Tl3OAt (P6_3/mmc), neutral astatine interstitial (At_i), 30-atom cell by r²SCAN -> largest shift of a host atom 0.742 Å
CsLiPbSe2 (C2/m), (100) facet, 7.6 Å film by r²SCAN -> ionization potential 4.38 eV